Simulation summary

a learned potential, on slabs that it relaxed and DFT didn't predicts that Hf4ZnN2 (#63) has a Wulff-averaged surface energy from slabs optimized by a machine learning interatomic potential without DFT relaxation of 2.32 J/m², a relative area of the predominant {hkl} family on the equilibrium crystal shape (ECS), from MLIP-optimized slabs without DFT reoptimization of 34 %, a flatness of the Wulff construction from slabs optimized with a machine-learned interatomic potential and not with DFT of 1.02, a Wulff shape elongation (MLIP-relaxed slabs, no DFT relaxation) of 1.07 and a sphericity Ψ of the Wulff construction from slabs optimized with a machine-learned interatomic potential and not with DFT of 0.94.

DFT-r2SCAN predicts that the (110) facet of CrNi27Si26 (#221) has a surface energy of 0.66 J/m².

DFT-HSE06 gives CuIn2AsTe2 (#119) a volume per atom of 29.8 Å^3/atom.

DFT-r2SCAN predicts that Bi15Sc16NbO48 (#1) (remark: the magnetic order is undecided) has a highest magnetic moment on any atom of 0.91 μB, a magnetization of 0.02 T and a ferromagnetic stabilization energy relative to the lowest competing magnetic order of 0.0 meV per magnetic atom.